PBEsol predicts that Ba1 Br1 O6 Rb1 Sr1 in No. 160 (remark: doubtful) has a mean electronic relative permittivity of 3.574 and a long-wavelength refractive index (mean over directions) of 1.890. DD-r²SCANH predicts that scandium disilicate (Sc2Si2O7) in No. 14 has a theoretical band gap of 8.32 eV.